Simulation summary

formula	space group	case	functional	result	measured
LiRhPdZn	No. 216	-	DFT-r2SCAN	volume 13.1 Å³ per atom	-
Li2GaAlO4	I-4	-	DFT-PBEsol	formation energy -2.43 eV per atom	-
HfVTi$_{2}$N$_{4}$	No. 65	-	DFT-r2SCAN	density 8.039 g/cm³; mean distance to the nearest neighbour 2.126 Å; lattice constant a 6.028 Å; lattice constant b 8.569 Å; lattice constant c 3.049 Å; mean distance from the V site to its 6 nearest neighbours 2.109 Å	-
RhAu$_{3}$	No. 221	-	DFT-HSE06	calculated band gap 0.00 eV	-
ZnAlGaSe$_{2}$STe	No. 1	-	DFT-PBEsol	density 4.662 g/cm³; mean distance to the nearest neighbour 2.377 Å; lattice constant a 5.542 Å; lattice constant b 5.631 Å; lattice constant c 6.653 Å; mean distance from the Al site to its 4 nearest neighbours 2.430 Å	-
RhAsTe	No. 29	-	DFT-r2SCAN	density 8.475 g/cm³; mean distance to the nearest neighbour 2.535 Å; lattice constant a 6.204 Å; lattice constant b 6.218 Å; lattice constant c 6.206 Å; mean distance from the Te site to its 4 nearest neighbours 2.653 Å	RhAsTe (pyrite-type derivative): density 8.66 g/cm³ (298 K, X-ray density)
BaAu2SiS3Se	P1	-	TASK	hole mass (harmonic mean over directions) 0.569 m_e	-
MgPb$_{2}$Se$_{3}$	No. 164	+1.2% biaxial strain in the (0001) plane	PET-OMat-S (machine-learned potential)	energy relative to the unstrained cell 1.741 meV/atom; mean in-plane stress, positive in tension 0.827 GPa	-